Simulation summary

| Compound | System | Functional | Remark | Transition-state energy relative to the gas-phase reactant [eV] |
|---|---|---|---|---|
| reaction Ru(EtCp)2* → Ru(cyclo[C(CHCH3)CHCHCHCH])(EtCp)* + H* on Ru(0001) precovered with 1.3 (EtCp) per nm² | in-plane cell area 1.59 nm² | r2SCAN+rVV10//rev-vdW-DF2 | the same calculation in rev-vdW-DF2 missed its lab check on clean surfaces' barriers; any barrier to entering the layer is left out | -0.92 |
| the reaction IrH(CO)4* → Ir(CO)4* + H* on Ir(111) | - | rev-vdW-DF2 | this method missed its lab check; it probably has a faster way to split; only an estimate, as no saddle converged; a reactant or product has no intact minimum | -3.21 |
| bond-breaking step CH3CH2I* → CH2CH2I* + hydrogen adatom on molybdenum (110) with a preadsorbed CH2CHCH2 density of 2.7 nm⁻² | in-plane cell area 1.12 nm² | RPBE//rev-vdW-DF2 | the barrier may be too high, as the path starts above the reactants' lowest state; any barrier to entering the layer is left out; the saddle is mainly another motion than the bond's breaking; further bonds break past the saddle | 0.43 |
| Rh(CH2CHCH2)3(ads) → Rh(CH2CHCH2)2(CH2CHCH)(ads) + H(ads) on Rh(111) at a H precoverage of 5.1 nm⁻² | in-plane cell area 1.57 nm² | r2SCAN+rVV10//rev-vdW-DF2 | the same calculation in rev-vdW-DF2 missed its lab check on clean surfaces' barriers; any barrier to entering the layer is left out; the slab's lower magnetic state isn't used | -1.09 |